Simulation summary

HfO2 in Pca21, La on Hf's site next to a vacancy of O, charge 0, spin 1/2, on the O site with 3 Hf at a mean 2.10 Å, about C1 symmetry | PBEsol on HSE06 geometries (remark: the electron may be partly the host's own) | total net spin on hafnium atoms 0.47 electrons | total net spin on lanthanum atoms 0.20 electrons | total net spin on oxygen atoms 0.33 electrons
HfZrO4 in Pc, Y on Zr's site next to Y on Zr's site, polar orthorhombic phase, Hf and Zr in alternate (001) planes, charge -1, spin 1/2, about C1 symmetry | r²SCAN on HSE06 geometries (remark: this charge is never the stable one) | total net spin on hafnium atoms -0.03 electrons | total net spin on oxygen atoms 1.04 electrons | total net spin on yttrium atoms 0.00 electrons | total net spin on zirconium atoms -0.01 electrons
zircon-type hafnium(IV) silicate, La_Hf–Y_Hf pair, charge state 0, total spin 1, approximate point group C1 | HSE (remark: the defect's images may have set the spin's place) | total net spin on hafnium atoms -0.03 electrons | total net spin on lanthanum atoms 0.02 electrons | total net spin on oxygen atoms 2.05 electrons | total net spin on silicon atoms -0.03 electrons | total net spin on yttrium atoms 0.00 electrons
alpha-quartz silicon(IV) oxide in No. 154, Hf_Si–N_O pair, charge state +1, total spin 1, approximate point group C1 | r²SCAN on HSE06 geometries | total net spin on hafnium atoms -0.03 electrons | total net spin on nitrogen atoms 1.82 electrons | total net spin on oxygen atoms 0.20 electrons | total net spin on silicon atoms 0.01 electrons
C-type yttrium(III) oxide, Hf_Y–O_i pair, charge state 0, total spin 1/2, Y site with CN = 6 (avg. Y–O 2.28 Å), point group ≈ C1 | PBEsol on HSE06 geometries (remark: this charge is never the stable one) | total net spin on hafnium atoms -0.01 electrons | total net spin on oxygen atoms 1.00 electrons | total net spin on yttrium atoms 0.01 electrons